Calculated properties

chemisorbed oxygen on two monolayers of Pt on Pd(111) at +4% strain was studied in the mean of r2SCAN and BEEF-vdW, where its O adsorption energy from 1/2 to 1 ML equals -0.01 eV and its energy of swapping the top two layers under oxygen equals 0.00 eV/atom. O on W–Mo–W(110) under +1% strain was studied in RPA (VASP, cutoff ev: 550, free layers: 2, layers: 4), where its O adsorption energy from 1/2 to 1 ML equals -3.69 eV. Within r2SCAN (VASP, four layers), oxygen on +0.7%-strained Ru_ML/Rh(111) is found to have a O adsorption energy from 1/2 to 1 ML of -1.94 eV. oxygen on -4.8%-strained Co_ML/Ir(111) was studied in RPA (GPAW), where its O adsorption energy from 1/2 to 1 ML equals -1.16 eV. Within BEEF-vdW (Quantum ESPRESSO, free layers: 2, k points: 12, layers: 4), oxygen on a monolayer of Co on Ni on Co(0001) at -2.5% strain is found to have a O adsorption energy from 1/2 to 1 ML of -0.6 eV. chemisorbed oxygen on Os(0001) was studied in r2SCAN (VASP, four layers), where its O adsorption energy from 1/2 to 1 ML equals -1.55 eV. Within the mean of r2SCAN and BEEF-vdW, oxygen on a monolayer of Ta on Nb(110) is found to have a O adsorption energy from 1/2 to 1 ML of -3.99 eV and an energy of swapping the top two layers under oxygen of -0.12 eV/atom. Within the mean of r2SCAN and BEEF-vdW, chemisorbed oxygen on Re(0001) with +9% lattice strain is found to have a O adsorption energy from 1/2 to 1 ML of -3.29 eV and an energy of swapping the top two layers under oxygen of 0.00 eV/atom. O on Re–Os–Re(0001) under +2% strain was studied in the mean of r2SCAN and BEEF-vdW, where its O adsorption energy from 1/2 to 1 ML equals -3.26 eV and its energy of swapping the top two layers under oxygen equals 0.34 eV/atom. O on Re–Tc–Re(0001) under +2% strain was studied in the mean of r2SCAN and BEEF-vdW, where its O adsorption energy from 1/2 to 1 ML equals -3.04 eV and its energy of swapping the top two layers under oxygen equals -0.21 eV/atom. Within RPA (GPAW), chemisorbed oxygen on Mo(110) with -2% lattice strain is found to have a O adsorption energy from 1/2 to 1 ML of -3.45 eV. Within RPA (VASP), oxygen on +7%-strained Rh_ML/Pt(111) is found to have a O adsorption energy from 1/2 to 1 ML of -1.76 eV. chemisorbed oxygen on Hf(0001) with -2% lattice strain was studied in RPA (VASP), where its O adsorption energy from 1/2 to 1 ML equals -5.22 eV. Within HSE06 (our DFT code, free layers: 2, k points: 12, layers: 4), oxygen on +2%-strained Al_ML/Au(111) is found to have a O adsorption energy from 1/2 to 1 ML of -5.80 eV. Within the mean of r2SCAN and BEEF-vdW, oxygen on a monolayer of Os on Ru on Os(0001) at +3% strain is found to have a O adsorption energy from 1/2 to 1 ML of -1.73 eV and an energy of swapping the top two layers under oxygen of -0.15 eV/atom. chemisorbed oxygen on Zr(0001) with +0.7% lattice strain was studied in HSE06 (VASP, free layers: 2, layers: 4), where its O adsorption energy from 1/2 to 1 ML equals -5.24 eV.